Ruddlesden-Popper K3Ni2F7 by r2SCAN+U → lattice vibrational free energy at 50 K 42 meV per atom, lattice vibrational free energy at 100 K 39 meV per atom, lattice vibrational free energy at 200 K 25 meV per atom, lattice vibrational free energy at 298 K 1 meV per atom, lattice vibrational free energy at 600 K -113 meV per atom, lattice vibrational free energy at 1000 K -323 meV per atom
MnCr2TeO8 [Cmmm], at 600 K by r2SCAN+U → cubic-to-harmonic force ratio in percent at classical thermal displacements 18, 4ph percentage of the scattering rate of heat-carrying modes 8, percentage contribution of tunneling to thermal conductivity 3
GaAl7O12 [No. 148], positive charge carriers (holes) by r2SCAN with spin–orbit coupling → peak τ-scaled power factor σS²/τ at 300 K 13 ×10¹⁰ W/(m K² s), peak τ-scaled power factor σS²/τ at 600 K 15 ×10¹⁰ W/(m K² s), peak τ-scaled power factor σS²/τ at 900 K 16 ×10¹⁰ W/(m K² s)
Mg2MnSc2S6 [No. 12], at 300 kelvin by r2SCAN → lattice thermal conductivity κ_L in the a direction 3.5 W/(m K), b-axis lattice thermal conductivity 2.3 W/(m K), lattice thermal conductivity along [001] 2.9 W/(m K)